Relaxed structures from a DFT study of one impact of a neutral 25 eV Ar atom on initially bare TiN(100), after adding 8.4 O per nm²; incident along the normal, on a line that passes 1.91 Å from O 0.2 Å above the top and 0.89 Å from N 2.0 Å below the top

They can include metastable forms, forms that only their symmetry keeps from distorting, and reference structures, such as a clean host or a free molecule. Many lattices were held, and may come from another functional. Learned potentials proposed many of the starting structures, and made any amorphous part.

A slab (64 N, 12 O and 64 Ti atoms), relaxed in r2SCAN with the first 32 atoms held:
140
Lattice="8.4487 8.4487 0 -8.4487 8.4487 0 0 0 22.4" pbc="T T F"
N 0 0 2
N -2.112 2.112 2
Ti 0 2.112 2
N 2.112 2.112 2
N -4.224 4.224 2
Ti -2.112 4.224 2
N 0 4.224 2
Ti 2.112 4.224 2
N 4.224 4.224 2
N -6.336 6.336 2
Ti -4.224 6.336 2
N -2.112 6.336 2
Ti 0 6.336 2
N 2.112 6.336 2
Ti 4.224 6.336 2
N 6.336 6.336 2
Ti -6.336 8.449 2
N -4.224 8.449 2
Ti -2.112 8.449 2
N 0 8.449 2
Ti 2.112 8.449 2
N 4.224 8.449 2
Ti 6.336 8.449 2
Ti -4.224 10.561 2
N -2.112 10.561 2
Ti 0 10.561 2
N 2.112 10.561 2
Ti 4.224 10.561 2
Ti -2.112 12.673 2
N 0 12.673 2
Ti 2.112 12.673 2
Ti 0 14.785 2
N -0.001 2.115 4.043
N -2.115 4.222 4.038
N 2.116 4.222 4.044
N -4.222 6.334 4.048
N -0.005 6.332 4.028
N 4.227 6.334 4.048
N -6.336 8.448 4.041
N 2.113 8.448 4.041
N -2.115 8.452 4.047
N 6.334 8.452 4.047
N -4.221 10.563 4.036
N -0.001 10.564 4.043
N 4.227 10.563 4.036
N -2.115 12.671 4.038
N 2.116 12.671 4.044
N -0.005 14.78 4.028
Ti -4.218 4.219 4.072
Ti -0.004 4.216 4.061
Ti -6.326 6.33 4.102
Ti -2.125 6.337 4.06
Ti 2.123 6.33 4.102
Ti 6.324 6.337 4.06
Ti -4.215 8.451 4.059
Ti -0.008 8.455 4.101
Ti 4.233 8.451 4.059
Ti 8.441 8.455 4.101
Ti -6.326 10.568 4.057
Ti -2.123 10.563 4.069
Ti 2.123 10.568 4.057
Ti 6.325 10.563 4.069
Ti -4.218 12.668 4.072
Ti -0.004 12.665 4.061
N -0.002 4.214 6.149
N -2.12 6.332 6.147
N 6.329 6.332 6.147
N -0.002 12.663 6.149
N -2.115 2.127 6.21
Ti 0.009 2.186 6.236
N -4.212 4.219 6.209
Ti -0.091 6.249 6.181
N 2.11 6.323 6.21
Ti -4.147 6.352 6.239
Ti 4.301 6.352 6.239
N -0.011 8.449 6.212
N 8.438 8.449 6.212
N -4.224 8.475 6.154
N 4.225 8.475 6.154
N -6.315 10.563 6.154
N -2.115 10.576 6.21
Ti 0.009 10.635 6.236
N 2.134 10.563 6.154
N -4.212 12.668 6.209
Ti -0.091 14.698 6.181
N 2.11 14.771 6.21
Ti 2.118 4.141 6.273
Ti -2.106 4.231 6.326
Ti -6.26 8.528 6.269
Ti -2.193 8.456 6.272
Ti 2.189 8.528 6.269
Ti 6.255 8.456 6.272
Ti 2.118 12.59 6.273
Ti -2.106 12.679 6.326
Ti -4.223 10.558 6.397
Ti 4.226 10.558 6.397
N -6.5 8.288 8.143
N 1.949 8.288 8.143
N 2.197 4.292 8.238
Ti -6.361 6.381 8.154
Ti 2.088 6.381 8.155
Ti -8.405 8.424 8.155
Ti 0.044 8.424 8.155
N -2.043 8.532 8.24
N 6.405 8.532 8.24
N 2.197 12.741 8.238
N -0.039 2.002 8.286
N -2.164 4.174 8.268
N -4.338 6.301 8.288
N 4.111 6.301 8.288
N 0.056 6.388 8.273
N -0.039 10.45 8.286
N -4.131 10.652 8.315
N 4.318 10.652 8.315
N -2.164 12.623 8.268
N 0.056 14.836 8.273
Ti -2.03 2.115 8.645
Ti -4.221 4.306 8.644
Ti 4.228 4.306 8.644
Ti -2.03 10.564 8.645
Ti 1.158 3.093 9.364
Ti -1.053 5.282 9.377
Ti -3.243 7.496 9.366
Ti 5.205 7.496 9.366
Ti 1.158 11.541 9.364
Ti -1.053 13.731 9.377
Ti -4.42 10.366 10.17
Ti 4.029 10.366 10.17
O 0.057 4.196 10.318
O -2.139 6.392 10.318
O 6.309 6.392 10.318
O -2.434 10.483 10.331
O 6.014 10.483 10.331
O -4.304 12.352 10.33
O 4.145 12.352 10.33
O 0.057 12.645 10.318
O -4.271 8.505 10.409
O 4.178 8.505 10.409
O -6.282 10.513 10.407
O 2.167 10.513 10.407

A slab after an impact (64 N, 12 O and 64 Ti atoms), relaxed in r2SCAN with the first 32 atoms held:
140
Lattice="8.4487 8.4487 0 -8.4487 8.4487 0 0 0 22.4" pbc="T T F"
N 0 0 2
N -2.112 2.112 2
Ti 0 2.112 2
N 2.112 2.112 2
N -4.224 4.224 2
Ti -2.112 4.224 2
N 0 4.224 2
Ti 2.112 4.224 2
N 4.224 4.224 2
N -6.336 6.336 2
Ti -4.224 6.336 2
N -2.112 6.336 2
Ti 0 6.336 2
N 2.112 6.336 2
Ti 4.224 6.336 2
N 6.336 6.336 2
Ti -6.336 8.449 2
N -4.224 8.449 2
Ti -2.112 8.449 2
N 0 8.449 2
Ti 2.112 8.449 2
N 4.224 8.449 2
Ti 6.336 8.449 2
Ti -4.224 10.561 2
N -2.112 10.561 2
Ti 0 10.561 2
N 2.112 10.561 2
Ti 4.224 10.561 2
Ti -2.112 12.673 2
N 0 12.673 2
Ti 2.112 12.673 2
Ti 0 14.785 2
N 0.002 2.119 4.047
Ti 2.131 2.137 4.044
N -2.108 4.231 4.04
N -4.219 6.338 4.043
N -0.002 6.335 4.032
N 4.227 6.335 4.048
N -6.337 8.45 4.024
N 2.113 8.445 4.045
N -2.109 8.457 4.044
N 6.331 8.457 4.023
N -4.22 10.566 4.03
N 0.001 10.564 4.04
N 4.229 10.566 4.033
N -2.115 12.674 4.037
N 2.117 12.666 4.018
N -0.004 14.784 4.028
Ti -2.123 2.129 4.059
Ti -4.204 4.223 4.071
Ti 0.001 4.227 4.059
N 2.117 4.225 4.052
Ti -2.122 6.341 4.066
Ti 2.124 6.326 4.107
Ti 6.324 6.335 4.062
Ti -4.194 8.454 4.056
Ti -0.007 8.452 4.103
Ti 4.228 8.451 4.059
Ti 8.421 8.458 4.096
Ti -2.128 10.568 4.072
Ti 2.129 10.558 4.06
Ti -4.216 12.671 4.077
Ti -0.014 12.669 4.058
Ti 2.124 14.769 4.112
Ti -6.284 8.521 6.029
N 0.007 4.212 6.138
N 6.34 6.348 6.149
N 4.228 8.484 6.143
N 2.148 10.56 6.147
N 0.011 12.678 6.144
Ti -0.07 14.731 6.139
N -2.113 2.143 6.188
Ti 0.006 2.164 6.22
N -4.196 4.228 6.202
N -2.12 6.34 6.152
Ti -0.086 6.258 6.18
N 2.113 6.316 6.22
Ti -4.156 6.371 6.215
Ti 4.309 6.361 6.225
N -8.437 8.451 6.213
N -4.25 8.482 6.163
N -0.004 8.454 6.213
Ti 6.283 8.478 6.178
N -6.306 10.54 6.163
N -2.113 10.586 6.222
Ti 0.02 10.64 6.213
Ti 2.128 12.598 6.164
N -4.21 12.667 6.217
N 2.107 14.783 6.218
Ti 2.118 4.128 6.32
Ti -2.095 4.232 6.292
Ti -2.194 8.463 6.262
Ti 2.198 8.537 6.275
Ti -2.085 12.692 6.311
Ti -4.23 10.556 6.441
Ti 4.247 10.565 6.401
N 0.049 2.129 8.182
Ti 2.094 6.372 8.162
N 1.955 8.291 8.151
Ti 0.056 8.433 8.153
Ti 8.257 8.419 8.249
N -2.044 8.559 8.234
N 6.373 8.589 8.195
N 2.219 12.729 8.193
Ti 2.097 14.593 8.153
N -2.129 4.182 8.3
N 2.207 4.291 8.285
N 4.125 6.325 8.277
N -4.412 6.359 8.31
N 0.057 6.407 8.275
N -0.021 10.465 8.29
N 4.363 10.67 8.337
N -2.106 12.656 8.258
N -4.116 10.675 8.357
N 0.17 14.967 8.351
Ti -4.147 4.32 8.637
Ti 4.262 4.34 8.622
Ti -1.986 10.577 8.617
Ti -1.968 2.17 8.762
Ti 5.173 7.531 9.348
N -0.007 1.482 9.446
Ti -1.038 5.332 9.386
Ti -3.277 7.559 9.35
Ti 1.167 11.546 9.367
Ti -1.015 13.789 9.357
Ti 1.212 3.117 9.614
Ti 4.042 10.394 10.178
O -2.18 6.434 10.269
O 6.379 6.506 10.258
Ti -4.28 10.464 10.251
O -2.339 10.48 10.335
O 4.068 12.433 10.305
O -4.126 12.474 10.318
O 0.136 12.751 10.289
O 0.113 4.331 10.393
O 4.142 8.52 10.395
O -4.32 8.575 10.381
O 2.148 10.549 10.43
O 5.917 10.581 10.452
O -6.066 10.766 10.691
